First-principles data

According to r2SCAN+rVV10, a bilayer of GaSe-type GaInSe2 (Se-In-Ga-Se from the bottom) on SnSe2 in AbC CaaC stacking (sites lettered from the bottom, anions in capitals, strained to a common lattice) (remark: not checked against measurements) has an energy relative to AbC AbbA stacking of 76.32 meV per unit cell, an interlayer spacing between the facing atomic planes of 3.865 Å and an electrostatic potential step (vacuum above minus below) of 271.4 mV.
At the r2SCAN+rVV10 level, a bilayer of GaSe-type GaInS2 (S-Ga-In-S from the bottom) on ZrS2 in AbC BccB stacking (sites lettered from the bottom, anions in capitals, strained to a common lattice) (remark: not checked against measurements) shows an energy relative to AbC AbbA stacking of 11.94 meV per unit cell, an interlayer spacing between the facing atomic planes of 3.143 Å, an electrostatic potential step (vacuum above minus below) of -399.9 mV, an interlayer shear mode of rigid layers of 14.4 cm-1, an interlayer breathing mode of rigid layers of 33.2 cm-1 and an electron transfer from the lower layer to the upper of -0.89 ×10¹² cm⁻².
At the r2SCAN+rVV10 level, a parallel bilayer of GaSe-type InS on ZrSe2 with its upper layer shifted 1/6 of the cell's long diagonal from AbC CaaC stacking (sites lettered from the bottom, anions in capitals, strained to a common lattice, AbC AbbA is at 1/3) (remark: not checked against measurements) shows an energy relative to AbC AbbA stacking of 52.42 meV per unit cell, an interlayer spacing between the facing atomic planes of 3.434 Å and an electrostatic potential step (vacuum above minus below) of 54.1 mV.
At the rev-vdW-DF2 level, a bilayer of GaSe-type Ga2SSe (S-Ga-Ga-Se from the bottom) on PtSe2 midway between AbC AbbA and AbC BccB stacking (sites lettered from the bottom, anions in capitals, strained to a common lattice) (remark: not checked against measurements; sensitive to the choice of valence shells) shows an energy relative to AbC AbbA stacking of 22.32 meV per unit cell and an interlayer spacing between the facing atomic planes of 3.185 Å.
According to HSE06-D3(BJ) on r2SCAN+rVV10 geometries, a bilayer of GaSe-type GaInS2 (S-Ga-In-S from the bottom) on SnS2 midway between AbC AbbA and AbC BccB stacking (sites lettered from the bottom, anions in capitals, strained to a common lattice) (remark: not checked against measurements; sensitive to the layer spacing, which this method didn't relax) has an energy relative to AbC AbbA stacking of 23.81 meV per unit cell.
At the rev-vdW-DF2 level, a parallel bilayer of GaSe-type AlSe on PtSe2 in AbC CaaC stacking (sites lettered from the bottom, anions in capitals, strained to a common lattice) (remark: not checked against measurements; sensitive to the choice of valence shells) shows an energy relative to AbC AbbA stacking of 75.87 meV per unit cell and an interlayer spacing between the facing atomic planes of 3.781 Å.
According to r2SCAN+rVV10, a bilayer of GaSe-type Ga2SeTe (Se-Ga-Ga-Te from the bottom) on ZrSe2 with its upper layer shifted 1/6 of the cell's long diagonal from AbC CaaC stacking (sites lettered from the bottom, anions in capitals, strained to a common lattice, AbC AbbA is at 1/3) (remark: not checked against measurements) has an energy relative to AbC AbbA stacking of 53.42 meV per unit cell, an interlayer spacing between the facing atomic planes of 3.538 Å and an electrostatic potential step (vacuum above minus below) of 443.3 mV.